DFT results

[PBEsol on r2SCAN+rVV10 geometries] RP-phase Sr5Ti4O13 with 4 Pb_Sr per 2 f.u., lowest-energy ordering found, stress-free, space group P-1, RP reference cell with a ≤ b (remark: not checked against measurements): average a-axis dynamical effective charge of titanium = 6.84 e, mean Born effective charge Z*bb of Ti = 6.12 e, mean cc component of the Born effective charge tensor of Ti = 6.89 e, average a-axis dynamical effective charge of oxygen = -3.28 e, mean Born effective charge Z*bb of O = -2.94 e, mean cc component of the Born effective charge tensor of O = -3.25 e
[PBEsol on r2SCAN+rVV10 geometries] perovskite-type BaTiO3 in which cadmium replaces 1 of the barium atoms in 8 formula units, stress-free, space group Cm, pseudocubic axes a ≤ b ≤ c (remark: not checked against measurements; functionals give different space groups): average a-axis dynamical effective charge of titanium = 6.75 e, mean Born effective charge Z*bb of Ti = 6.75 e, mean cc component of the Born effective charge tensor of Ti = 5.46 e, average a-axis dynamical effective charge of oxygen = -3.17 e, mean Born effective charge Z*bb of O = -3.17 e, mean cc component of the Born effective charge tensor of O = -2.77 e
[PBEsol on r2SCAN+rVV10 geometries] RP-phase Sr5Ti4O13 with 2 Pb_Sr per 2 f.u., lowest-energy ordering found, stress-free, space group P-1, RP reference cell with a ≤ b (remark: not checked against measurements): average a-axis dynamical effective charge of titanium = 7.14 e, mean Born effective charge Z*bb of Ti = 6.75 e, mean cc component of the Born effective charge tensor of Ti = 6.64 e, average a-axis dynamical effective charge of oxygen = -3.23 e, mean Born effective charge Z*bb of O = -3.11 e, mean cc component of the Born effective charge tensor of O = -3.12 e
[PBEsol on r2SCAN+rVV10 geometries] Zn/Sb co-substituted rutile TiO2 (2 Zn and 4 Sb per 12 f.u., each replacing one Ti), lowest arrangement found, stress-free, space group Cmmm, the ideal rutile cell's axes a ≤ b (remark: not checked against measurements): average a-axis dynamical effective charge of titanium = 4.95 e, mean Born effective charge Z*bb of Ti = 4.95 e, mean cc component of the Born effective charge tensor of Ti = 6.78 e, average a-axis dynamical effective charge of antimony = 6.00 e, mean Born effective charge Z*bb of Sb = 6.00 e, mean cc component of the Born effective charge tensor of Sb = 5.17 e